DFT results

N2ScY(010) slab (C2/m, no. 12), 6.6 Å thick film
functional: PBEsol
average nearest-neighbour interatomic distance: 2.116 angstrom
distance between the top and bottom atomic planes of the slab: 4.995 angstrom
shortest interatomic distance: 2.042 angstrom

In4Al3GaS2Se6 (P3m1)
functional: PET-OMat-S+D3(BJ) (machine-learned potential)
C44: 10.43 GPa
Γ-point frequency of the computational cell's topmost phonon branch: 372.4 cm⁻¹

ordered K0.5Na0.5Au(110) slab (P4/mmm, no. 123), 8.0 Å thick film
functional: PBE
work function: 3.21 eV

NiSi2 (Fm-3m), (111) surface, 15.6 Å film
functional: PBEsol
average nearest-neighbour interatomic distance: 2.321 angstrom
distance between the top and bottom atomic planes of the slab: 13.84 angstrom
shortest interatomic distance: 2.299 angstrom

NiTi2(111) slab (Fm-3m, no. 225), 16.9 Å thick film
functional: MEAM (force field)
specific surface energy: 2.43 J/m²

PdScZn(100) slab (Cmcm, no. 63), 6.4 Å thick film
functional: r²SCAN
specific surface energy: 1.55 J/m²

Ge2SbScTe5(010) slab (Cm, no. 8), 5.9 Å thick film
functional: PBEsol
average nearest-neighbour interatomic distance: 2.748 angstrom
distance between the top and bottom atomic planes of the slab: 3.561 angstrom
shortest interatomic distance: 2.711 angstrom

GeSiTi(110) slab (F222, no. 22), 8.5 Å thick film
functional: PBEsol
remark: doubtful: it includes the strain energy of another functional's geometry
specific surface energy: 2.09 J/m²

ordered Hf0.5Ti0.5N(110) slab (P4/mmm, no. 123), 10.9 Å thick film
functional: PBEsol
work function: 2.50 eV

ordered Sb2Se1.5Te1.5 (Pm, no. 6)
functional: PBE+D3(BJ)
lattice parameter a: 7.191 angstrom
b lattice parameter: 4.147 angstrom
lattice constant c: 9.973 angstrom
conventional unit-cell parameter β: 103.8 °

Ti8C5 (R-3m)
functional: PBEsol
formation enthalpy: -0.83 eV atom⁻¹

Zn2NCl (P3m1)
functional: PBE+D3(BJ)
bulk elastic modulus: 49 GPa